DFT results

[LAK on r2SCAN geometries] low-density a-InGaZnO4 (ρ = 5.53 g/cm³), Zn atom (bonded to 3 O at 1.87 to 2.04 Å), quenched, defect-free, sample ID 8 (remark: such values missed their lab check; a learned potential made the glass; the sign means little, as η is near 1): quadrupole coupling C_Q of ⁶⁷Zn = 46.3 MHz